{"formula": "hexagonal GeC", "sg": "P63/mmc", "xc": "r²SCAN+D3(BJ)", "theoretical smallest direct gap [eV]": 0.807}
{"formula": "Al6P2AsSb3", "sg": "Pmm2", "xc": "GGA-PBEsol", "theoretical band gap [eV]": 0.79}